Computed values

Task: estimate the r2SCAN result for Co6Ni3Cu (space group Amm2).
Answer: atomic volume 11 A^3/atom

Task: estimate the PBEsol result for a bismuth atom occupying a ruthenium lattice site in CsCl-type VRu (1-in-16 replacement).
Answer: energy of substitution 2.9 eV

Q: What does r2SCAN give for a neutral tin-on-tellurium antisite defect (next to 2 Ba and 4 Sn) in BaSn$_{2}$Te$_{3}$ (space group Pmc2$_{1}$, No. 26) (24-atom simulation cell)?
A: The mean radial displacement of the defect's first coordination shell (positive outward) is -0.070 Å and the maximum atomic displacement in the host lattice is 0.280 Å.

Q: What does SevenNet-0 (machine-learned potential) give for Zn$_{2}$InSb$_{2}$ (space group P-3m1, No. 164)?
A: The atomic volume is 27 A^3/atom.

Q: What does HSE06 give for Mg$_{2}$MnIr$_{5}$B$_{2}$ (space group P4/mbm, No. 127) (remark: not the ground state)?
A: The near-Fermi-level density of states (DOS, window half-width ≈ 0.4 eV) is 0.240 states/eV per atom, the DOS spin polarization near E$_{F}$ is 4.06 % and the highest spin magnetic moment among all atomic sites is 4.038 μB.

Task: estimate the PBEsol result for a neutral In-on-Mg antisite (site 3 of 5) in Mg14InBi (space group P4/mmm) (32-atom cell, from the pure elements).
Answer: formation energy E$_{f}$ 0.0 eV

Task: estimate the Stillinger-Weber (force field) result for Hg6Cd2Se3STe4 (space group Pm).
Answer: polycrystalline transverse sound velocity 1.555 km s⁻¹ and elastic Debye temperature θ$_{D}$ 166.4 K

Task: estimate the PBEsol result for Ag$_{2}$GeS$_{2}$Se (space group Cmc2$_{1}$, No. 36).
Answer: atomic volume 23 A^3/atom

Task: estimate the B3LYP result for a neutral Se interstitial in Zr2SnPtSe8 (space group P3m1) (36-atom cell).
Answer: theoretical largest gap near E$_{F}$ 0.928 eV and theoretical HOMO-LUMO energy gap ΔE$_{HL}$ 0.928 eV

Q: What does MVS give for a lead atom occupying a silver lattice site in silver dichromate (space group C2/m, No. 12) (1-in-6 replacement)?
A: The cell spin magnetic moment is 0.990 μB and the highest spin magnetic moment among all atomic sites is 0.234 μB.

Task: estimate the HSE06 result for a ruthenium atom occupying an iron lattice site in ZrTiFe$_{2}$Ir$_{2}$Al$_{2}$ (space group P-4m2, No. 115) (1-in-8 replacement) (remark: doubtful: it includes the strain energy of another functional's geometry).
Answer: energy of substitution -1.9 eV

Task: estimate the HISS result for a (11-20) film of MgZn3Te4 (about 11 Å thick, with O for the outermost Te).
Answer: theoretical band-gap energy 3.0 eV

Task: estimate the LDA result for the (001) surface of ThPt2 (space group I4/mmm) (7.2 Å film).
Answer: near-Fermi-level density of states (DOS, window half-width ≈ 0.2 eV) 0.348 states/eV per atom

Q: What does r2SCAN give for the (110) facet of Ru$_{3}$B (space group Cmcm, No. 63) (10.6 Å slab)?
A: The work function Φ is 4.4 eV.

Q: What does r2SCAN+rVV10 give for the (010) facet of Sr$_{2}$PbSnO$_{6}$ (space group P2$_{1}$/c, No. 14) (5.9 Å slab)?
A: The surface energy is 1.2 J m-2.

Task: estimate the r2SCAN result for a neutral vacancy on the carbon sublattice (site 3 of 6) in PbSi$_{2}$C$_{3}$ (space group P3m1, No. 156) (36-atom simulation cell) (remark: doubtful: the moment doesn't fit the electron count, so bands are partly filled on this k-mesh).
Answer: theoretical HOMO-LUMO energy gap ΔE$_{HL}$ 0.000 eV